DFT results

We ran r2SCAN+rVV10 on antiperovskite Mn3AgN (remark: not the ground state) and found that its density of states within about 0.2 eV of the Fermi energy is 0.254 states/eV per atom, its spin polarisation near the Fermi level is -17.24 % and its largest atomic spin magnetic moment is 3.447 μ_B. When it is measured, the ordered moment is 3.1 μB (for Mn). We ran PBEsol on BaCdTe2 [I-4m2] (lattice parameters set to BaCuTe2 values) and found that its density of states within about 0.2 eV of the Fermi energy is 0.173 states/eV per atom, its Fermi velocity averaged over the Fermi surface is 5.353 10⁵ m/s, its direction-averaged Drude plasma frequency is 2.268 eV, its basal-plane Drude plasma energy ħω_p is 2.072 eV, its ω_p ∥ c is 2.615 eV and its ⟨ρλ⟩ (orientational average) is 55.01 10⁻¹⁶ Ω m².